Computed values

the gas-phase reaction ReO3F → ReO3 + F by a collision-limit estimate on r²SCAN-D4//PBE0-D3(BJ) (remark: not checked against measurements) → maximum possible log10 k∞ at 200 °C, k∞ in s⁻¹ -42.0, maximum possible log10 k∞ at 300 °C, k∞ in s⁻¹ -31.6, maximum possible log10 k∞ at 400 °C, k∞ in s⁻¹ -24.3
gas-phase reaction [BaI2]2 → 2 BaI2 by a collision-limit estimate on CCSD(T)//PBE0-D3(BJ) (remark: not checked against measurements) → maximum possible log10 k∞ at 200 °C, k∞ in s⁻¹ -5.0, maximum possible log10 k∞ at 300 °C, k∞ in s⁻¹ -0.6, maximum possible log10 k∞ at 400 °C, k∞ in s⁻¹ 2.5
gas-phase reaction MoCl5(NH2Me) → MoCl5 + MeNH2 by a collision-limit estimate on ωB97M(2)//PBE0-D3(BJ) (remark: not checked against measurements) → maximum possible log10 k∞ at 200 °C, k∞ in s⁻¹ 4.7, maximum possible log10 k∞ at 300 °C, k∞ in s⁻¹ 7.1, maximum possible log10 k∞ at 400 °C, k∞ in s⁻¹ 8.7
the gas-phase reaction In(NMe2)2 → In(NMe2) + NMe2 by a collision-limit estimate on PBE0-D3(BJ) (remark: not checked against measurements) → maximum possible log10 k∞ at 200 °C, k∞ in s⁻¹ 11.6, maximum possible log10 k∞ at 300 °C, k∞ in s⁻¹ 12.8
gas-phase reaction SbMe2(iPr) → SbMe2 + iPr by a collision-limit estimate on PBE0-D3(BJ) (remark: not checked against measurements) → maximum possible log10 k∞ at 200 °C, k∞ in s⁻¹ -3.7, maximum possible log10 k∞ at 300 °C, k∞ in s⁻¹ 0.4, maximum possible log10 k∞ at 400 °C, k∞ in s⁻¹ 3.2
gas-phase reaction Nb(iBu)Cl4 → NbCl4 + iBu by a collision-limit estimate on PBE0-D3(BJ) (remark: not checked against measurements) → maximum possible log10 k∞ at 200 °C, k∞ in s⁻¹ 3.8, maximum possible log10 k∞ at 300 °C, k∞ in s⁻¹ 6.7, maximum possible log10 k∞ at 400 °C, k∞ in s⁻¹ 8.7
gas-phase reaction [Ag(NMe2)]2 → 2 Ag(NMe2) by a collision-limit estimate on ωB97M-V//PBE0-D3(BJ) (remark: not checked against measurements) → maximum possible log10 k∞ at 200 °C, k∞ in s⁻¹ -3.1, maximum possible log10 k∞ at 300 °C, k∞ in s⁻¹ 0.8, maximum possible log10 k∞ at 400 °C, k∞ in s⁻¹ 3.6
the gas-phase reaction P(nPr)Cl2 → PCl2 + nPr by a collision-limit estimate on ωB97M(2)//PBE0-D3(BJ) (remark: not checked against measurements) → maximum possible log10 k∞ at 200 °C, k∞ in s⁻¹ -12.8, maximum possible log10 k∞ at 300 °C, k∞ in s⁻¹ -7.1, maximum possible log10 k∞ at 400 °C, k∞ in s⁻¹ -3.1
gas-phase reaction Ti(C5Me5)(NEt2)3 → Ti(C5Me5)(NEt2)2 + NEt2 by a collision-limit estimate on ωB97M(2)//PBE0-D3(BJ) (remark: not checked against measurements) → maximum possible log10 k∞ at 200 °C, k∞ in s⁻¹ -6.5, maximum possible log10 k∞ at 300 °C, k∞ in s⁻¹ -1.6, maximum possible log10 k∞ at 400 °C, k∞ in s⁻¹ 1.9
the gas-phase reaction SiCl3(OH) → SiCl2(OH) + Cl by a collision-limit estimate on PBE0-D3(BJ) (remark: not checked against measurements) → maximum possible log10 k∞ at 200 °C, k∞ in s⁻¹ -32.8, maximum possible log10 k∞ at 300 °C, k∞ in s⁻¹ -24.0, maximum possible log10 k∞ at 400 °C, k∞ in s⁻¹ -17.9
gas-phase reaction YCl2(hmds) → YCl2 + hmds, hmds: bis(trimethylsilyl)amido by a collision-limit estimate on PBE0-D3(BJ) (remark: not checked against measurements) → maximum possible log10 k∞ at 200 °C, k∞ in s⁻¹ -32.5, maximum possible log10 k∞ at 300 °C, k∞ in s⁻¹ -23.1, maximum possible log10 k∞ at 400 °C, k∞ in s⁻¹ -16.5
the gas-phase reaction SiCl(OMe)3 → Si(OMe)3 + Cl by a collision-limit estimate on ωB97M-V//PBE0-D3(BJ) (remark: not checked against measurements) → maximum possible log10 k∞ at 200 °C, k∞ in s⁻¹ -39.1, maximum possible log10 k∞ at 300 °C, k∞ in s⁻¹ -29.3, maximum possible log10 k∞ at 400 °C, k∞ in s⁻¹ -22.3
gas-phase reaction SnMe3(CH2tBu) → SnMe3 + CH2tBu by a collision-limit estimate on ωB97M(2)//PBE0-D3(BJ) (remark: not checked against measurements) → maximum possible log10 k∞ at 200 °C, k∞ in s⁻¹ -11.9, maximum possible log10 k∞ at 300 °C, k∞ in s⁻¹ -6.3, maximum possible log10 k∞ at 400 °C, k∞ in s⁻¹ -2.4
the gas-phase reaction Sn(NH2)2(NMe2)2 → Sn(NH2)(NMe2)2 + NH2 by a collision-limit estimate on ωB97M-V//PBE0-D3(BJ) (remark: not checked against measurements) → maximum possible log10 k∞ at 200 °C, k∞ in s⁻¹ -14.4, maximum possible log10 k∞ at 300 °C, k∞ in s⁻¹ -8.6, maximum possible log10 k∞ at 400 °C, k∞ in s⁻¹ -4.6
gas-phase reaction Cr(CO)6 → Cr(CO)5 + CO by a collision-limit estimate on r²SCAN-D4//PBE0-D3(BJ) (remark: not checked against measurements) → maximum possible log10 k∞ at 200 °C, k∞ in s⁻¹ -1.7, maximum possible log10 k∞ at 300 °C, k∞ in s⁻¹ 1.9, maximum possible log10 k∞ at 400 °C, k∞ in s⁻¹ 4.4
the gas-phase reaction SiF3Br → SiF3 + Br by a collision-limit estimate on ωB97M-V//PBE0-D3(BJ) (remark: not checked against measurements) → maximum possible log10 k∞ at 200 °C, k∞ in s⁻¹ -28.5, maximum possible log10 k∞ at 300 °C, k∞ in s⁻¹ -20.6, maximum possible log10 k∞ at 400 °C, k∞ in s⁻¹ -15.0
gas-phase reaction MoCl5(OMe) → MoCl5 + OMe by a collision-limit estimate on r²SCAN-D4//PBE0-D3(BJ) (remark: not checked against measurements) → maximum possible log10 k∞ at 200 °C, k∞ in s⁻¹ -4.1, maximum possible log10 k∞ at 300 °C, k∞ in s⁻¹ -0.1, maximum possible log10 k∞ at 400 °C, k∞ in s⁻¹ 2.7
the gas-phase reaction [ZnBr2]2 → 2 ZnBr2 by a collision-limit estimate on ωB97M-V//PBE0-D3(BJ) (remark: not checked against measurements) → maximum possible log10 k∞ at 200 °C, k∞ in s⁻¹ 7.6, maximum possible log10 k∞ at 300 °C, k∞ in s⁻¹ 9.1, maximum possible log10 k∞ at 400 °C, k∞ in s⁻¹ 10.3
the gas-phase reaction [GaCl2(OiPr)]2 → 2 GaCl2(OiPr) by a collision-limit estimate on r²SCAN-D4//PBE0-D3(BJ) (remark: not checked against measurements) → maximum possible log10 k∞ at 200 °C, k∞ in s⁻¹ -4.6, maximum possible log10 k∞ at 300 °C, k∞ in s⁻¹ -0.1, maximum possible log10 k∞ at 400 °C, k∞ in s⁻¹ 3.1
gas-phase reaction Si(NH2)(NMe2)3 → Si(NMe2)3 + NH2 by a collision-limit estimate on ωB97M-V//PBE0-D3(BJ) (remark: not checked against measurements) → maximum possible log10 k∞ at 200 °C, k∞ in s⁻¹ -33.1, maximum possible log10 k∞ at 300 °C, k∞ in s⁻¹ -24.0, maximum possible log10 k∞ at 400 °C, k∞ in s⁻¹ -17.7
the gas-phase reaction Ru(CO)4(N2) → Ru(CO)4 + N2 by a collision-limit estimate on CCSD(T)//PBE0-D3(BJ) (remark: not checked against measurements; at the collision or kT/h limit) → maximum possible log10 k∞ at 200 °C, k∞ in s⁻¹ 13.0
gas-phase reaction TiCp(OEt)3 → TiCp(OEt)2 + OEt by a collision-limit estimate on r²SCAN-D4//PBE0-D3(BJ) (remark: not checked against measurements) → maximum possible log10 k∞ at 200 °C, k∞ in s⁻¹ -18.4, maximum possible log10 k∞ at 300 °C, k∞ in s⁻¹ -11.5, maximum possible log10 k∞ at 400 °C, k∞ in s⁻¹ -6.7
gas-phase reaction Sn(NH2)3(NMe2) → Sn(NH2)2(NMe2) + NH2 by a collision-limit estimate on ωB97M(2)//PBE0-D3(BJ) (remark: not checked against measurements) → maximum possible log10 k∞ at 200 °C, k∞ in s⁻¹ -15.2, maximum possible log10 k∞ at 300 °C, k∞ in s⁻¹ -9.3, maximum possible log10 k∞ at 400 °C, k∞ in s⁻¹ -5.2
gas-phase reaction SiH3(NsBu2) → SiH2(NsBu2) + H by a collision-limit estimate on r²SCAN-D4//PBE0-D3(BJ) (remark: not checked against measurements) → maximum possible log10 k∞ at 200 °C, k∞ in s⁻¹ -22.0, maximum possible log10 k∞ at 300 °C, k∞ in s⁻¹ -15.2, maximum possible log10 k∞ at 400 °C, k∞ in s⁻¹ -10.5
gas-phase reaction YCp2(OtBu) → YCp2 + OtBu by a collision-limit estimate on CCSD(T)//PBE0-D3(BJ) (remark: not checked against measurements; the program warned about an electronic state) → maximum possible log10 k∞ at 200 °C, k∞ in s⁻¹ -36.0, maximum possible log10 k∞ at 300 °C, k∞ in s⁻¹ -26.3, maximum possible log10 k∞ at 400 °C, k∞ in s⁻¹ -19.5
gas-phase reaction AuMe3(vtms) → AuMe3 + SiMe3(vinyl), vtms: vinyltrimethylsilane by a collision-limit estimate on r²SCAN-D4//PBE0-D3(BJ) (remark: not checked against measurements) → maximum possible log10 k∞ at 200 °C, k∞ in s⁻¹ 10.5, maximum possible log10 k∞ at 300 °C, k∞ in s⁻¹ 12.1
gas-phase reaction ZrCl3(OSiH3) → ZrCl2(OSiH3) + Cl by a collision-limit estimate on ωB97M(2)//PBE0-D3(BJ) (remark: not checked against measurements) → maximum possible log10 k∞ at 200 °C, k∞ in s⁻¹ -35.1, maximum possible log10 k∞ at 300 °C, k∞ in s⁻¹ -25.8, maximum possible log10 k∞ at 400 °C, k∞ in s⁻¹ -19.3
gas-phase reaction MgCl(hmds) → MgCl + hmds, hmds: bis(trimethylsilyl)amido by a collision-limit estimate on ωB97M(2)//PBE0-D3(BJ) (remark: not checked against measurements) → maximum possible log10 k∞ at 200 °C, k∞ in s⁻¹ -24.4, maximum possible log10 k∞ at 300 °C, k∞ in s⁻¹ -16.9, maximum possible log10 k∞ at 400 °C, k∞ in s⁻¹ -11.6
gas-phase reaction Sr(OH)2 → Sr(OH) + OH by a collision-limit estimate on PBE0-D3(BJ) (remark: not checked against measurements) → maximum possible log10 k∞ at 200 °C, k∞ in s⁻¹ -29.0, maximum possible log10 k∞ at 300 °C, k∞ in s⁻¹ -21.0, maximum possible log10 k∞ at 400 °C, k∞ in s⁻¹ -15.4
the gas-phase reaction Co(SiH3)(CO)4 → Co(CO)4 + SiH3 by a collision-limit estimate on r²SCAN-D4//PBE0-D3(BJ) (remark: not checked against measurements) → maximum possible log10 k∞ at 200 °C, k∞ in s⁻¹ -7.5, maximum possible log10 k∞ at 300 °C, k∞ in s⁻¹ -2.8, maximum possible log10 k∞ at 400 °C, k∞ in s⁻¹ 0.4
the gas-phase reaction Ga(NMe2)3 → Ga(NMe2)2 + NMe2 by a collision-limit estimate on PBE0-D3(BJ) (remark: not checked against measurements) → maximum possible log10 k∞ at 200 °C, k∞ in s⁻¹ -11.8, maximum possible log10 k∞ at 300 °C, k∞ in s⁻¹ -6.2, maximum possible log10 k∞ at 400 °C, k∞ in s⁻¹ -2.3
gas-phase reaction [AgBr]2 → 2 AgBr by a collision-limit estimate on ωB97M-V//PBE0-D3(BJ) (remark: not checked against measurements) → maximum possible log10 k∞ at 200 °C, k∞ in s⁻¹ -3.5, maximum possible log10 k∞ at 300 °C, k∞ in s⁻¹ 0.0, maximum possible log10 k∞ at 400 °C, k∞ in s⁻¹ 2.5